Simulation summary

LDA gives cubic tellurium in Pm-3m, No. 221 (remark: doubtful: it includes the strain energy of another functional's geometry) a total energy with respect to the P3121 structure of 16.79 meV atom⁻¹.
RPBE gives α-cristobalite SiO2 in P41212 (remark: doubtful: it includes the strain energy of another functional's geometry) a total energy with respect to the P3121 structure of -20.71 meV atom⁻¹.